crystal, space group, system, theory, remark, result
SrAs2O6(10-11), No. 193, t_film = 5.9 Å, MACE-MPA-0 (machine-learned potential), -, surface energy γ 0.76 J/m2
CaMgSbI, -, "Bi_Ca in a sheet, sublattice concentration 1/8", HSE06, doubtful, WF 4.32 eV